formula	space group	functional	remark	result
HfZr2C2	No. 15	DFT-r2SCAN	-	volume 15.5 Å³/atom
CdGaON	No. 29	DFT-r2SCAN	-	electronic permittivity by r2SCAN 5.71
InGa3O6	No. 8	DFT-r2SCAN	without LO-TO splitting	highest zone-center phonon 769 cm-1
Mg2In3CrS8	R-3m	DFT-HSE06	-	theoretical least direct gap 2.60 eV
L12 YPd3(111) surface	No. 221	DFT-r2SCAN	-	surface energy 1.49 J/m2
Sc8TiN6	No. 148	DFT-r2SCAN	-	shear modulus 79 GPa; Young's modulus 197 GPa
LiLuTeS	P3m1	DFT-r2SCAN	-	shear modulus 19 GPa; Young's modulus 49 GPa
HfTeO5	No. 14	DFT-HSE06	-	theoretical band gap 4.16 eV